First-principles data

We ran rev-vdW-DF2 on GaB₅N₄As₂ in P3m1 (at 4 gigapascals) and found that its volume change is -7.067 %.